clean TiN(100) surface, reaction Ru(tmm)(CO)3 → Ru(tmm)(CO)2* + CO* (Ru(tmm)(CO)3 = tricarbonyl(trimethylenemethane)ruthenium) at a full inhibitor layer of butanoic acid (bound by nPrCOOH → C4H7O2* + ½ H2; 5.6 per nm²), less one molecule per cell,, supercell area 1.78 nm², p_gas = 10 Pa by transition-state theory on optB88-vdW//r2SCAN+rVV10 (remark: not checked against measurements; a higher saddle may lie on the way; from a constrained structure, not a true saddle; its electronic state is in doubt; with estimated vibrations) -> lg(r_net / s⁻¹) per site, competing pathways excluded, T = 150 °C -26.9, lg(r_net / s⁻¹) per site, competing pathways excluded, T = 250 °C -22.2, lg(r_net / s⁻¹) per site, competing pathways excluded, T = 350 °C -19.0
pristine Cu(111), reaction [C6H4N3]* + Ru(tmm)(CO)3 → [C6H4N3]Ru(tmm)(CO)2* + CO (Ru(tmm)(CO)3 = tricarbonyl(trimethylenemethane)ruthenium) at a full inhibitor layer of benzotriazole (bound by benzotriazole → C6H4N3* + ½ H2; 4.7 per nm²), supercell area 1.48 nm², p_gas = 10 Pa by transition-state theory on rev-vdW-DF2//r2SCAN+rVV10 (remark: not checked against measurements; from a constrained structure, not a true saddle; the final products' energy is unknown; with estimated vibrations) -> lg(r_net / s⁻¹) per site, competing pathways excluded, T = 150 °C -48.4, lg(r_net / s⁻¹) per site, competing pathways excluded, T = 250 °C -39.4, lg(r_net / s⁻¹) per site, competing pathways excluded, T = 350 °C -33.2
a-HfO2 slab with 6.7 surface OH per nm², reaction O-H* + MoCl5 → O-MoCl4* + HCl at a full inhibitor layer of trimethoxy(propyl)silane (bound by Si(nPr)(OMe)3 + H* → SiC5H13O2* + CH4O; 2.5 per nm²), supercell area 1.19 nm², p_gas = 10 Pa by transition-state theory on r2SCAN+rVV10 (remark: not checked against measurements; from a constrained structure, not a true saddle; one patch of a glass that a learned potential made; other bonds change too; the true top may be higher; with estimated vibrations) -> lg(r_net / s⁻¹) per site, competing pathways excluded, T = 250 °C -11.0, lg(r_net / s⁻¹) per site, competing pathways excluded, T = 400 °C -9.0, lg(r_net / s⁻¹) per site, competing pathways excluded, T = 550 °C -7.7
amorphous MoO3 with 4.1 OH/nm² (model of the native oxide on Mo), reaction [C2H3O2]* + MoO2Cl2 → Cl* + [C2H3O2]MoO2Cl* at a full inhibitor layer of acetic acid (bound by AcOH + OH* → C2H3O2* + H2O; 4.1 per nm²), supercell area 1.46 nm², p_gas = 10 Pa by transition-state theory on optB88-vdW//r2SCAN+rVV10 (remark: not checked against measurements; a structure isn't fully relaxed; from a constrained structure, not a true saddle; one patch of a glass that a learned potential made; the product can fall back, so it assumes a further step that takes 1 s; the reference layer relaxed to a lower form; with estimated vibrations) -> lg(r_net / s⁻¹) per site, competing pathways excluded, T = 250 °C -6.4, lg(r_net / s⁻¹) per site, competing pathways excluded, T = 400 °C -8.1, lg(r_net / s⁻¹) per site, competing pathways excluded, T = 550 °C -9.2
a-SiO2 slab with 4.1 surface OH per nm², reaction [C6H5O]* + Ru(tmm)(CO)3 → [C6H5O]Ru(tmm)(CO)2* + CO (Ru(tmm)(CO)3 = tricarbonyl(trimethylenemethane)ruthenium) at a full inhibitor layer of phenol (bound by phenol + OH* → C6H5O* + H2O; 4.1 per nm²), less one molecule per cell,, supercell area 1.45 nm², p_gas = 10 Pa by transition-state theory on r2SCAN+rVV10 (remark: not checked against measurements; from a constrained structure, not a true saddle; one patch of a glass that a learned potential made; the slab has a lower form; with estimated vibrations) -> lg(r_net / s⁻¹) per site, competing pathways excluded, T = 150 °C -24.7, lg(r_net / s⁻¹) per site, competing pathways excluded, T = 250 °C -20.3, lg(r_net / s⁻¹) per site, competing pathways excluded, T = 350 °C -17.3
non-crystalline Si3N4 with 4.3 surface NH2 and 4.3 surface NH per square nanometer, reaction N-H* + Ru(EtCp)2 → N-Ru(EtCp)* + EtCpH (Ru(EtCp)2 = bis(ethylcyclopentadienyl)ruthenium) at a full inhibitor layer of (3-aminopropyl)triethoxysilane (bound by APTES → SiC9H22NO3* + H*; 1.7 per nm²), supercell area 1.16 nm², p_gas = 10 Pa by transition-state theory on HSE06-D3(BJ)//r2SCAN+rVV10 (remark: not checked against measurements; an unconfirmed saddle; its edge-sharing tetrahedra may be unusually reactive; one patch of a glass that a learned potential made; the reference layer relaxed to a lower form; the separated products may be too high; the slab has a lower form; with estimated vibrations) -> lg(r_net / s⁻¹) per site, competing pathways excluded, T = 150 °C -25.6, lg(r_net / s⁻¹) per site, competing pathways excluded, T = 250 °C -21.0, lg(r_net / s⁻¹) per site, competing pathways excluded, T = 350 °C -17.8
pristine Ru(0001), reaction Hf(NMe2)4 → Hf(NMe2)3* + NMe2* (Hf(NMe2)4 = tetrakis(dimethylamido)hafnium) at a full inhibitor layer of benzenethiol (bound by PhSH → C6H5S* + ½ H2; 1.9 per nm²), supercell area 1.57 nm², p_gas = 10 Pa by transition-state theory on rev-vdW-DF2//r2SCAN+rVV10 (remark: not checked against measurements; an unconfirmed saddle; the inhibitors move aside, over an unknown barrier; the product can fall back, so it assumes a further step that takes 1 s; with estimated vibrations) -> lg(r_net / s⁻¹) per site, competing pathways excluded, T = 150 °C -20.8, lg(r_net / s⁻¹) per site, competing pathways excluded, T = 250 °C -20.4, lg(r_net / s⁻¹) per site, competing pathways excluded, T = 350 °C -20.3
bare W(110), reaction Hf(MeCp)2Me2 → C14H19Hf* + H* (by C-H scission; Hf(MeCp)2Me2 = dimethylbis(methylcyclopentadienyl)hafnium) at a full inhibitor layer of butanethiol (bound by BuSH → C4H9S* + ½ H2; 6.1 per nm²), less one molecule per cell,, 1.48 nm² cell, gas at 10 Pa by transition-state theory on r2SCAN+rVV10 (remark: not checked against measurements; a product has no bond to the surface, and might desorb; assumes that the H is carried off; the reference layer relaxed to a lower form; with estimated vibrations) -> lg(r_net / s⁻¹) per site, competing pathways excluded, T = 150 °C -19.7, lg(r_net / s⁻¹) per site, competing pathways excluded, T = 250 °C -16.5, lg(r_net / s⁻¹) per site, competing pathways excluded, T = 350 °C -14.4
bare c-TaN(100) (distorted), reaction Hf(NMe2)4 → C8H23HfN4* + H* (by C-H scission, on the surface's metal atoms; Hf(NMe2)4 = tetrakis(dimethylamido)hafnium) at a full inhibitor layer of ethanol (bound by EtOH → C2H5O* + ½ H2; 7.8 per nm²), supercell area 1.54 nm², p_gas = 10 Pa by transition-state theory on rev-vdW-DF2//r2SCAN+rVV10 (remark: not checked against measurements; from a constrained structure, not a true saddle; its electronic state is in doubt; the final products' energy is unknown; the ideal slab's distortion is peculiar to this cell; with estimated vibrations) -> lg(r_net / s⁻¹) per site, competing pathways excluded, T = 150 °C -63.6, lg(r_net / s⁻¹) per site, competing pathways excluded, T = 250 °C -53.1, lg(r_net / s⁻¹) per site, competing pathways excluded, T = 350 °C -46.0
AlN(0001), with NH2 on three in four of the top Al atoms and NH3 on the rest, carrying the product of N-H* + RuCp2 → N-Ru(C5H5)* + CpH, reaction Ru(C5H5)* + H2 → RuH* + CpH, supercell area 1.00 nm², p_gas = 10 Pa by transition-state theory on r2SCAN+rVV10 (remark: not checked against measurements; a structure isn't fully relaxed; an approximate top, which may be no true saddle; the polar slab has an unscreened field; the product can fall back, so it assumes a further step that takes 1 s; the reference surface relaxed to a lower form; the saddle covers only part of the step) -> lg(r_net / s⁻¹) per site, competing pathways excluded, T = 150 °C -23.7, lg(r_net / s⁻¹) per site, competing pathways excluded, T = 250 °C -21.2, lg(r_net / s⁻¹) per site, competing pathways excluded, T = 350 °C -19.4, lg(r_net / s⁻¹) per site, competing pathways excluded, T = 450 °C -16.2
(2×1)-reconstructed Si0.5Ge0.5(100) with each dimer atom capped by one H, reaction Ge-H* + MoCl5 → Ge-Cl* + MoHCl4, supercell area 1.22 nm², p_gas = 10 Pa by transition-state theory on optB88-vdW//r2SCAN+rVV10 (remark: r2SCAN+rVV10 missed its lab check on sticking probabilities; one random arrangement of the alloy; with estimated vibrations) -> lg(r_net / s⁻¹) per site, competing pathways excluded, T = 150 °C 3.0, lg(r_net / s⁻¹) per site, competing pathways excluded, T = 250 °C 2.3, lg(r_net / s⁻¹) per site, competing pathways excluded, T = 350 °C 1.9, lg(r_net / s⁻¹) per site, competing pathways excluded, T = 450 °C 1.6
O-MoO2Br*-bearing hydroxylated monoclinic ZrO2(-111) (4.5 bridging OH per nm²), from O-H* + MoO2Br2 → O-MoO2Br* + HBr, reaction MoO2Br* + H2 → MoHO2* + HBr, supercell area 1.33 nm², p_gas = 10 Pa by transition-state theory on optB88-vdW//r2SCAN+rVV10 (remark: not checked against measurements; the adsorbed and transition states count from slightly different forms of the surface; the reference surface relaxed to a lower form) -> lg(r_net / s⁻¹) per site, competing pathways excluded, T = 150 °C -16.1, lg(r_net / s⁻¹) per site, competing pathways excluded, T = 250 °C -12.5, lg(r_net / s⁻¹) per site, competing pathways excluded, T = 350 °C -10.1, lg(r_net / s⁻¹) per site, competing pathways excluded, T = 450 °C -8.3